First-principles data

C10H13NO (P21)
functional: r2SCAN+rVV10 shifted to the HSE06 gap
refractive index extrapolated to infinite wavelength: 1.69
high-frequency dielectric constant: 2.86
n(589 nm): 1.73
long-wavelength Δn: 0.158
birefringence at 589 nm: 0.178
reciprocal dispersive power: 26

RuRhSrO6 (P312)
functional: DFT-r2SCAN
Rh 4d PDOS per atom integrated over occupied states: 6.8
band center ε_4d − E_VBM of occupied Rh states: -3.84 eV
Ru 4d PDOS per atom integrated over occupied states: 5.5
band center ε_4d − E_VBM of occupied Ru states: -4.68 eV
O 2p PDOS per atom integrated over occupied states: 4.8
band center ε_2p − E_VBM of occupied O states: -3.58 eV

MoMgO4 (P2/c)
functional: DFT-r2SCAN
C46: -8.2 GPa

V8Nb3Ti (P3m1)
functional: DFT-r2SCAN
E_f: 0.0 eV/atom

InAg2F6 (P42/mnm)
functional: DFT-r2SCAN
μ0M: 0.086 T
DOS spin polarization at EF: -100 %

GaCo2Y2 (C2/c)
functional: DFT-r2SCAN
G-modulus: 32.5 GPa
Young modulus: 86.4 GPa
Poisson's ratio σ: 0.33
density ρ: 6.57 g/cm3
modulus of hydrostatic compression: 82.8 GPa
universal elastic anisotropy (AU): 0.27

FeSr2TeO6 (P-1)
functional: r2SCAN+U
splitting between the top valence band and the next same-spin band: 1.36 eV

ZrNbGe2Sb2 (P4mm)
functional: DFT-r2SCAN
interband imaginary permittivity ε″ at 3 eV: 24
interband imaginary permittivity ε″ at 5 eV: 17

IrCoTa (P63/mmc)
functional: DFT-r2SCAN
bulk modulus K: 275 GPa

K4P4O12·2H2O (P-1)
functional: DFT-r2SCAN
hole band mass in a direction inclined at 4° to [001]: 26 mₑ

Ni2ZnSrF8 (Cmmm)
functional: r2SCAN+U
θCW: -19 K

Rb2ThCl8 (C2/m)
functional: r2SCAN+rVV10 shifted to the HSE06 gap
refractive index extrapolated to infinite wavelength: 1.69
high-frequency dielectric constant: 2.86
n(589 nm): 1.73
long-wavelength Δn: 0.248
birefringence at 589 nm: 0.288
reciprocal dispersive power: 28

MgIr2Al (P4/mmm)
functional: DFT-r2SCAN
ε1 at 633 nm: 1.6
ε″(633 nm): 12

In2HgY (P4/mmm)
functional: DFT-r2SCAN
ε1 at 633 nm: -20
ε″(633 nm): 24

Ca2MnGaS5 (Cmc21)
functional: DFT-r2SCAN
avg. spin mag. moment per Mn (own + induced): 4 Bohr magnetons

Pt2Rh3Y8 (Cmmm)
functional: DFT-r2SCAN
free-carrier plasma energy without interband screening: 3.41 eV
minimum unscreened plasma energy over polarizations: 3.02 eV
first (lowest) plasmon energy: 11.43 eV
plasmonic FOM (−Re ε/Im ε) at 633 nm: 0.28
solar absorptance at zero transmittance: 46 %
visible transmittance T_vis at a film thickness of 10 nm: 38 %

Ni3CuLi4O8 (C2/m)
functional: r2SCAN+U
density of states effective mass for electrons: 5.9 mₑ
conduction band effective density of states Nc at 300 K: 3.6e+20 per cm³
splitting between the lowest CB and the next like-spin CB: 0.12 eV
energy of the opposite-spin conduction band minimum above the CBM: 0.03 eV
effective mass of a hole (m*h): 1.7 mₑ
valence band DOS mass: 1.8 mₑ

SnIn4La5 (P4/mmm), Sn-119 Mossbauer data
functional: DFT-r2SCAN
isomer shift (IS) at the Sn site relative to CaSnO3 or SnO2: 2.00 mm/s
nuclear quadrupole splitting of Sn: -1.14 mm/s
zz component of the Sn electric-field-gradient tensor in its principal axis system: 13.7 ×10²¹ V/m²
tin electric field gradient (EFG) asymmetry parameter: 0.00

TiPdTe2 (P21/c)
functional: r2SCAN+rVV10
average partial charge on palladium by Bader partitioning: -0.58 e
average partial charge on titanium by Bader partitioning: 1.49 e
average partial charge on tellurium by Bader partitioning: -0.45 e

Pt2IrMg8 (C2/m), Ir-193 Mossbauer data
functional: DFT-r2SCAN
Ir Mössbauer isomer shift with respect to iridium metal: 1.00 mm/s

SnSrO3 (P21/m)
functional: DFT-r2SCAN
mean Sr Bader volume: 17.4 Å³
mean Sn Bader volume: 13.6 Å³
mean O Bader volume: 17.5 Å³

VTl2KSe4 (I-42m)
functional: r2SCAN+rVV10
effective mass of electrons in the (001) plane: 1.6 mₑ
electron m* (∥ c): 4.3 mₑ

C6H12N2O4 (P21)
functional: r2SCAN+rVV10 shifted to the HSE06 gap
refractive index extrapolated to infinite wavelength: 1.59
high-frequency dielectric constant: 2.54
n(589 nm): 1.61
long-wavelength Δn: 0.022
birefringence at 589 nm: 0.023
reciprocal dispersive power: 58

AmCuFr2Cl6 (Fm-3m)
functional: r2SCAN+rVV10
local magnetic moment on Cu: -0.21 Bohr magnetons
local magnetic moment on Am: 5.95 Bohr magnetons